DFT results

HSE06 predicts that La17Sc6WO36 (P1) has a density of 5.83 g/cm³ and an energy above competing phases of 93 meV/atom.
r2SCAN gives CaMn<sub>4</sub>O<sub>8</sub> (#14) a net moment of 0.00 μB per atom.